With PET-MAD-S 1.6 (machine-learned potential), we obtain for AlIn3P2Sb2 in Cm a longitudinal speed of sound in a polycrystal of 4.300 km/s, a transverse speed of sound in a polycrystal of 2.350 km/s and an elastic Debye temperature of 255.5 K.